Computed values

Compound & Functional & Remark & Activation barrier from the adsorbed reactant [eV] \\
\hline
MoOBr2* dissociation to MoBr2* + O* at the (321) surface of molybdenum & optB88-vdW//rev-vdW-DF2 & the same calculation in rev-vdW-DF2 missed its lab check; a pose with a barely broken bond is lower; further bonds break past the saddle & 0.29 \\